Relaxed structures from a DFT study of interstitial Na at the perfect screw dislocation in Si (Fd-3m)

They can include metastable forms and reference structures, such as a clean host or a free molecule. Learned potentials proposed many of the starting structures, and made any amorphous part.

The defect in the dipole's cell (NaSi576, charge +1), relaxed in r2SCAN:
577
Lattice="20.3435 -18.8596 1.9249 19.8426 18.8596 -1.9245 0 0 15.3992" pbc="T T T"
Si 28.882 9.822 -0.954
Si 13.284 8.963 -0.689
Si 26.65 9.079 -0.731
Si 13.279 6.608 -0.625
Si 15.504 9.768 -0.551
Si 24.409 13.012 -0.572
Si 17.761 5.875 -0.459
Si 24.429 5.927 -0.53
Si 19.971 9.04 -0.491
Si 22.192 9.847 -0.533
Si 15.505 12.125 -0.519
Si 22.187 12.205 -0.482
Si 19.978 6.684 -0.448
Si 17.722 12.93 -0.443
Si 17.79 3.522 -0.319
Si 17.703 15.284 -0.313
Si 19.913 16.103 -0.291
Si 13.57 -0.451 0.049
Si 15.735 0.364 -0.028
Si 39.066 0.382 0.007
Si 19.854 18.455 -0.046
Si 5.597 0.443 0.08
Si 28.784 0.524 0.29
Si 24.644 -3.504 0.396
Si 13.504 -2.81 0.36
Si 5.489 2.787 0.357
Si 34.574 3.437 0.374
Si 26.866 -2.698 0.539
Si 32.317 2.488 0.467
Si 11.319 -3.698 0.644
Si 7.72 3.509 0.607
Si 11.305 -6.017 0.719
Na 32.269 5.002 0.744
Si 7.712 5.884 0.703
Si 29.143 -6.673 0.839
Si 29.979 6.693 0.857
Si 30.016 9.048 0.926
Si 9.053 -6.678 1.044
Si 9.925 9.015 0.971
Si 9.926 6.652 1.05
Si 31.359 -5.908 1.186
Si 27.745 3.682 1.247
Si 27.741 6.002 1.179
Si 12.161 9.757 1.192
Si 25.541 9.853 1.243
Si 31.35 -3.534 1.282
Si 12.204 2.678 1.35
Si 14.408 5.844 1.347
Si 25.543 12.217 1.303
Si 6.762 -2.661 1.379
Si 16.631 6.644 1.44
Si 23.317 6.71 1.407
Si 16.625 8.999 1.391
Si 23.314 9.066 1.375
Si 18.845 9.805 1.434
Si 14.382 12.902 1.396
Si 4.544 -3.485 1.501
Si 33.587 -2.825 1.535
Si 25.559 2.792 1.529
Si 14.425 3.486 1.493
Si 21.099 5.904 1.484
Si 18.838 12.16 1.476
Si 21.055 12.968 1.466
Si 10.286 -0.547 1.602
Si 18.913 2.735 1.639
Si 21.124 3.548 1.617
Si 21.029 15.322 1.605
Si 33.483 -0.482 1.818
Si 25.497 0.433 1.841
Si 23.332 -0.381 1.918
Si 35.704 0.347 1.908
Si 2.2 0.417 1.906
Si 12.405 0.355 1.883
Si 18.988 0.386 1.905
Si 16.782 -0.43 1.955
Si 6.677 -0.337 2.027
Si 19.167 -16.126 2.178
Si 21.376 -15.306 2.2
Si 21.28 -3.536 2.209
Si 16.833 -2.783 2.186
Si 21.356 -12.951 2.331
Si 19.095 -6.69 2.338
Si 21.313 -5.889 2.349
Si 14.62 -3.586 2.29
Si 23.49 -2.722 2.256
Si 35.67 2.691 2.272
Si 4.365 3.576 2.284
Si 16.983 -12.184 2.364
Si 23.573 -12.147 2.407
Si 16.89 -9.832 2.423
Si 23.569 -9.789 2.44
Si 19.114 -9.044 2.381
Si 14.633 -5.941 2.42
Si 14.791 -12.975 2.454
Si 25.791 -6.627 2.514
Si 10.154 -2.771 2.512
Si 12.412 -9.083 2.623
Si 25.788 -8.983 2.578
Si 12.416 -6.734 2.631
Si 28.039 -3.497 2.584
Si 31.094 3.446 2.646
Si 28.028 -5.865 2.703
Si 8.814 2.869 2.654
Si 28.794 0.548 2.814
Si 31.088 5.901 2.813
Si 8.711 0.563 2.931
Si 28.882 9.84 2.906
Si 7.931 -5.862 3.037
Si 11.059 5.849 3.043
Si 32.508 -6.753 3.11
Si 28.852 2.852 3.11
Si 26.655 9.079 3.149
Si 7.946 -3.493 3.155
Si 30.247 -2.776 3.228
Si 11.062 3.483 3.183
Si 13.283 6.633 3.231
Si 26.646 6.722 3.165
Si 13.277 8.995 3.167
Si 24.427 5.932 3.331
Si 15.504 9.776 3.3
Si 22.189 9.839 3.314
Si 15.499 12.131 3.332
Si 24.406 13.001 3.266
Si 17.755 5.867 3.388
Si 19.973 6.677 3.398
Si 19.968 9.033 3.356
Si 22.186 12.196 3.364
Si 17.716 12.938 3.408
Si 34.717 -3.604 3.452
Si 3.394 -2.717 3.482
Si 15.563 2.698 3.474
Si 17.779 3.512 3.526
Si 24.451 3.577 3.456
Si 17.696 15.293 3.541
Si 36.927 -2.792 3.552
Si 22.241 2.767 3.563
Si 19.906 16.107 3.563
Si 26.76 -0.348 3.715
Si 3.243 -0.377 3.82
Si 36.879 -0.439 3.784
Si 15.606 0.356 3.829
Si 22.29 0.418 3.832
Si 39.084 0.382 3.833
Si 19.834 18.457 3.828
Si 13.38 -0.458 3.93
Si 20.101 -0.401 3.859
Si 32.496 0.341 3.86
Si 5.408 0.438 3.898
Si 22.499 -16.094 4.1
Si 18.042 -15.349 4.137
Si 17.954 -3.565 4.127
Si 20.165 -2.752 4.105
Si 30.375 -0.554 4.142
Si 24.634 -3.488 4.243
Si 13.49 -2.802 4.209
Si 5.475 2.796 4.209
Si 18.031 -12.993 4.291
Si 24.692 -12.93 4.335
Si 20.246 -12.178 4.271
Si 20.227 -9.82 4.31
Si 15.76 -6.715 4.334
Si 22.44 -6.657 4.299
Si 17.979 -5.918 4.258
Si 34.52 3.486 4.251
Si 15.769 -9.07 4.37
Si 22.448 -9.016 4.351
Si 24.662 -5.85 4.395
Si 26.853 -2.671 4.362
Si 32.306 2.661 4.426
Si 13.571 -12.188 4.498
Si 26.913 -12.149 4.506
Si 13.543 -9.847 4.512
Si 26.912 -9.794 4.519
Si 11.258 -3.522 4.459
Si 7.66 3.686 4.494
Si 11.264 -5.896 4.557
Si 7.672 6.004 4.569
Si 29.147 -6.686 4.693
Si 29.141 -9.044 4.766
Si 29.967 6.696 4.766
Si 9.93 9.024 4.822
Si 30.009 9.053 4.781
Si 9.047 -6.658 4.905
Si 9.924 6.666 4.895
Si 31.4 -6.025 5.019
Si 31.412 -3.706 5.094
Si 27.766 5.886 5.052
Si 12.159 9.774 5.069
Si 25.524 9.878 5.092
Si 6.772 -2.693 5.198
Si 12.214 2.649 5.227
Si 27.787 3.511 5.155
Si 14.408 5.83 5.193
Si 16.627 8.996 5.238
Si 23.307 9.068 5.227
Si 25.527 12.231 5.157
Si 4.551 -3.501 5.338
Si 14.433 3.469 5.346
Si 21.09 5.907 5.333
Si 16.63 6.638 5.29
Si 23.306 6.712 5.26
Si 18.848 9.804 5.281
Si 18.843 12.161 5.321
Si 14.383 12.906 5.253
Si 21.062 12.972 5.312
Si 33.598 -2.822 5.379
Si 25.561 2.784 5.39
Si 21.041 15.328 5.449
Si 8.691 0.533 5.451
Si 18.905 2.736 5.485
Si 21.115 3.552 5.464
Si 33.667 -0.464 5.69
Si 6.573 -0.37 5.731
Si 18.968 0.385 5.731
Si 25.685 0.44 5.661
Si 16.778 -0.433 5.758
Si 23.46 -0.374 5.761
Si 2.197 0.415 5.804
Si 35.83 0.357 5.765
Si 12.302 0.325 5.877
Si 19.173 -16.127 6.026
Si 21.383 -15.314 6.047
Si 16.826 -2.783 6.027
Si 14.615 -3.589 6.136
Si 21.289 -3.529 6.064
Si 23.505 -2.716 6.115
Si 35.679 2.698 6.105
Si 4.361 3.575 6.139
Si 21.365 -12.959 6.184
Si 16.898 -12.207 6.232
Si 19.105 -9.048 6.235
Si 19.096 -6.692 6.193
Si 21.315 -5.885 6.202
Si 23.581 -12.153 6.259
Si 16.884 -9.85 6.28
Si 23.569 -9.797 6.29
Si 14.633 -5.943 6.263
Si 14.681 -13.017 6.357
Si 25.795 -9.015 6.421
Si 12.407 -6.718 6.438
Si 25.787 -6.653 6.358
Si 28.007 -3.503 6.406
Si 8.824 2.755 6.36
Si 31.117 3.478 6.45
Si 12.404 -9.072 6.459
Si 28.011 -5.869 6.545
Si 10.163 -2.88 6.505
Si 31.138 5.848 6.57
Si 30.358 -0.583 6.661
Si 10.267 -0.575 6.781
Si 28.878 9.835 6.758
Si 7.913 -5.855 6.897
Si 30.256 -2.889 6.933
Si 11.043 5.845 6.885
Si 32.503 -6.731 7.006
Si 7.915 -3.491 7.034
Si 11.031 3.478 7.004
Si 26.631 6.733 6.974
Si 13.284 8.962 7.01
Si 26.647 9.082 6.972
Si 28.909 2.753 7.087
Si 13.28 6.608 7.074
Si 15.504 9.767 7.148
Si 24.408 13.013 7.127
Si 17.759 5.875 7.24
Si 24.421 5.927 7.176
Si 19.97 9.04 7.209
Si 22.19 9.847 7.167
Si 15.506 12.123 7.178
Si 22.186 12.205 7.217
Si 34.712 -3.6 7.303
Si 3.415 -2.719 7.324
Si 15.58 2.706 7.333
Si 24.438 3.572 7.307
Si 19.975 6.684 7.251
Si 17.723 12.93 7.255
Si 36.92 -2.787 7.411
Si 22.229 2.766 7.406
Si 17.79 3.522 7.38
Si 17.704 15.284 7.384
Si 19.914 16.103 7.407
Si 32.394 0.317 7.558
Si 22.285 0.413 7.636
Si 3.374 -0.376 7.677
Si 13.57 -0.45 7.749
Si 20.079 -0.403 7.685
Si 26.661 -0.374 7.708
Si 36.876 -0.437 7.679
Si 15.735 0.365 7.671
Si 39.064 0.384 7.707
Si 19.855 18.455 7.651
Si 5.598 0.443 7.778
Si 22.494 -16.092 7.961
Si 18.046 -15.34 7.981
Si 17.943 -3.563 7.973
Si 20.154 -2.753 7.951
Si 28.781 0.528 7.989
Si 18.025 -12.986 8.127
Si 20.24 -12.178 8.114
Si 22.439 -6.662 8.149
Si 17.967 -5.919 8.107
Si 24.643 -3.505 8.096
Si 13.504 -2.808 8.06
Si 5.49 2.787 8.056
Si 34.526 3.469 8.086
Si 24.695 -12.93 8.195
Si 20.227 -9.823 8.157
Si 15.754 -9.078 8.218
Si 22.448 -9.018 8.199
Si 15.747 -6.721 8.185
Si 24.661 -5.863 8.242
Si 26.864 -2.698 8.239
Si 32.31 2.642 8.215
Si 13.525 -12.223 8.302
Si 11.318 -3.694 8.346
Si 7.721 3.51 8.306
Si 26.909 -12.129 8.405
Si 13.526 -9.859 8.355
Si 26.91 -9.779 8.396
Si 11.304 -6.012 8.424
Si 7.714 5.884 8.402
Si 29.144 -6.673 8.538
Si 30.004 6.677 8.54
Si 29.145 -9.036 8.617
Si 30.019 9.037 8.622
Si 9.928 6.651 8.749
Si 9.926 9.015 8.67
Si 9.05 -6.669 8.75
Si 31.359 -5.907 8.884
Si 27.754 6.004 8.874
Si 12.162 9.756 8.891
Si 25.537 9.856 8.944
Si 31.353 -3.533 8.978
Si 12.204 2.679 9.049
Si 27.743 3.685 8.951
Si 14.408 5.844 9.046
Si 25.541 12.22 9.004
Si 6.761 -2.659 9.078
Si 16.63 6.644 9.14
Si 23.308 6.711 9.108
Si 16.625 9 9.09
Si 23.311 9.068 9.075
Si 18.844 9.806 9.133
Si 14.382 12.901 9.09
Si 4.544 -3.484 9.2
Si 33.585 -2.813 9.226
Si 25.559 2.792 9.233
Si 14.425 3.486 9.193
Si 21.093 5.903 9.184
Si 18.838 12.161 9.176
Si 21.055 12.968 9.166
Si 10.286 -0.545 9.302
Si 18.911 2.735 9.34
Si 21.121 3.547 9.319
Si 21.029 15.322 9.304
Si 33.478 -0.469 9.499
Si 25.496 0.433 9.542
Si 23.332 -0.383 9.618
Si 2.201 0.416 9.604
Si 12.405 0.356 9.583
Si 18.987 0.385 9.605
Si 35.701 0.354 9.605
Si 16.781 -0.431 9.655
Si 6.676 -0.335 9.726
Si 19.162 -16.124 9.877
Si 21.373 -15.306 9.899
Si 21.277 -3.54 9.909
Si 16.832 -2.783 9.886
Si 21.355 -12.951 10.032
Si 19.09 -6.699 10.038
Si 21.308 -5.893 10.049
Si 14.62 -3.586 9.99
Si 23.488 -2.724 9.955
Si 35.662 2.699 9.957
Si 4.366 3.576 9.982
Si 16.886 -12.218 10.071
Si 23.572 -12.147 10.107
Si 16.878 -9.861 10.124
Si 23.568 -9.79 10.14
Si 19.1 -9.056 10.081
Si 14.632 -5.941 10.12
Si 14.663 -13.027 10.168
Si 25.79 -6.628 10.213
Si 10.153 -2.767 10.213
Si 31.148 3.475 10.25
Si 12.411 -9.084 10.325
Si 25.787 -8.983 10.277
Si 12.416 -6.736 10.332
Si 28.037 -3.499 10.282
Si 28.027 -5.866 10.402
Si 8.814 2.869 10.354
Si 31.156 5.841 10.368
Si 28.799 0.556 10.508
Si 8.71 0.564 10.63
Si 28.881 9.846 10.593
Si 7.928 -5.853 10.738
Si 11.059 5.849 10.743
Si 32.509 -6.754 10.807
Si 28.902 2.861 10.786
Si 26.655 9.079 10.846
Si 7.944 -3.487 10.856
Si 30.246 -2.782 10.922
Si 11.062 3.483 10.883
Si 13.283 6.633 10.931
Si 26.64 6.721 10.851
Si 13.277 8.995 10.867
Si 24.422 5.932 11.027
Si 15.504 9.777 10.999
Si 22.187 9.84 11.015
Si 15.498 12.132 11.03
Si 24.405 13.002 10.967
Si 34.718 -3.606 11.139
Si 17.753 5.868 11.089
Si 19.97 6.677 11.099
Si 19.967 9.034 11.056
Si 22.185 12.197 11.064
Si 17.716 12.938 11.108
Si 36.928 -2.793 11.248
Si 3.394 -2.717 11.182
Si 15.563 2.698 11.174
Si 17.778 3.512 11.227
Si 24.449 3.577 11.155
Si 17.695 15.293 11.239
Si 22.24 2.767 11.264
Si 19.905 16.106 11.263
Si 26.766 -0.344 11.413
Si 3.243 -0.377 11.52
Si 36.883 -0.44 11.474
Si 32.497 0.338 11.544
Si 15.606 0.356 11.529
Si 22.289 0.417 11.532
Si 39.087 0.381 11.53
Si 19.835 18.456 11.527
Si 13.38 -0.458 11.63
Si 20.1 -0.402 11.559
Si 5.407 0.439 11.598
Si 22.501 -16.094 11.796
Si 18.036 -15.346 11.834
Si 17.952 -3.568 11.826
Si 20.163 -2.754 11.805
Si 30.376 -0.561 11.828
Si 24.634 -3.488 11.942
Si 13.49 -2.802 11.908
Si 5.475 2.796 11.908
Si 34.524 3.483 11.942
Si 18.015 -12.99 11.971
Si 24.694 -12.931 12.032
Si 20.234 -12.179 11.965
Si 20.224 -9.822 12.007
Si 22.446 -9.016 12.049
Si 15.756 -6.724 12.032
Si 22.439 -6.658 11.998
Si 17.975 -5.923 11.956
Si 13.541 -12.237 12.134
Si 15.759 -9.08 12.063
Si 24.661 -5.85 12.094
Si 26.854 -2.669 12.06
Si 32.306 2.662 12.068
Si 26.915 -12.15 12.205
Si 13.54 -9.884 12.2
Si 26.912 -9.795 12.218
Si 11.258 -3.522 12.158
Si 7.66 3.686 12.194
Si 11.264 -5.896 12.255
Si 7.672 6.005 12.268
Si 29.958 6.69 12.291
Si 29.146 -6.688 12.392
Si 29.141 -9.046 12.465
Si 9.93 9.024 12.522
Si 30.011 9.045 12.456
Si 9.046 -6.654 12.601
Si 9.924 6.666 12.595
Si 31.4 -6.03 12.717
Si 27.774 5.882 12.727
Si 31.41 -3.712 12.789
Si 27.804 3.508 12.829
Si 12.159 9.773 12.769
Si 25.525 9.877 12.79
Si 6.771 -2.691 12.9
Si 12.214 2.649 12.927
Si 14.408 5.831 12.894
Si 16.626 8.998 12.939
Si 23.308 9.069 12.926
Si 25.528 12.23 12.856
Si 4.55 -3.5 13.038
Si 14.433 3.469 13.046
Si 21.09 5.907 13.033
Si 16.629 6.639 12.991
Si 23.307 6.712 12.958
Si 18.847 9.805 12.982
Si 18.842 12.162 13.022
Si 14.383 12.905 12.953
Si 21.061 12.972 13.013
Si 33.601 -2.838 13.068
Si 25.573 2.785 13.081
Si 21.04 15.328 13.15
Si 8.691 0.533 13.151
Si 18.904 2.736 13.185
Si 21.114 3.552 13.164
Si 33.683 -0.485 13.356
Si 6.572 -0.368 13.432
Si 18.967 0.385 13.43
Si 25.688 0.441 13.359
Si 16.778 -0.434 13.457
Si 23.462 -0.373 13.46
Si 35.84 0.347 13.459
Si 2.198 0.415 13.504
Si 12.301 0.324 13.576
Si 19.177 -16.128 13.715
Si 21.387 -15.314 13.743
Si 16.825 -2.784 13.726
Si 14.614 -3.591 13.834
Si 21.289 -3.529 13.763
Si 23.506 -2.715 13.814
Si 35.699 2.689 13.781
Si 4.361 3.575 13.839
Si 21.367 -12.959 13.872
Si 16.892 -12.208 13.918
Si 19.104 -9.048 13.932
Si 19.095 -6.692 13.891
Si 21.315 -5.885 13.9
Si 14.672 -13.018 14.014
Si 23.582 -12.154 13.954
Si 16.882 -9.852 13.972
Si 23.568 -9.798 13.987
Si 14.632 -5.946 13.96
Si 12.407 -9.083 14.141
Si 25.794 -9.017 14.12
Si 12.407 -6.726 14.132
Si 25.785 -6.655 14.057
Si 28.002 -3.51 14.104
Si 8.823 2.755 14.06
Si 31.112 3.442 14.096
Si 31.063 5.891 14.121
Si 28.008 -5.874 14.244
Si 10.163 -2.881 14.205
Si 30.338 -0.606 14.344
Si 10.267 -0.575 14.481
Si 7.914 -5.856 14.595
Si 30.25 -2.907 14.631
Si 11.043 5.845 14.586
Si 32.503 -6.732 14.706
Si 7.915 -3.492 14.734
Si 11.03 3.478 14.705
Si 26.642 6.731 14.661
Si 28.906 2.745 14.776
Si 34.711 -3.602 15.002
Si 3.414 -2.719 15.025
Si 15.58 2.706 15.033
Si 24.445 3.573 14.999
Si 36.92 -2.791 15.111
Si 22.233 2.767 15.103
Si 32.401 0.208 15.234
Si 22.286 0.414 15.334
Si 3.373 -0.375 15.378
Si 20.08 -0.402 15.384
Si 26.663 -0.375 15.406
Si 36.878 -0.442 15.379
Si 20.155 -2.752 15.65
Si 22.494 -16.092 15.659
Si 18.061 -15.343 15.676
Si 17.943 -3.562 15.672
Si 18.045 -12.988 15.799
Si 20.255 -12.176 15.805
Si 22.44 -6.661 15.848
Si 17.969 -5.918 15.805
Si 24.694 -12.93 15.893
Si 20.23 -9.82 15.853
Si 15.757 -9.075 15.911
Si 22.45 -9.017 15.897
Si 15.748 -6.718 15.883
Si 24.662 -5.862 15.941
Si 13.539 -12.212 15.967
Si 13.526 -9.851 16.047
Si 26.908 -12.129 16.104
Si 26.909 -9.779 16.096
Si 29.145 -9.037 16.317
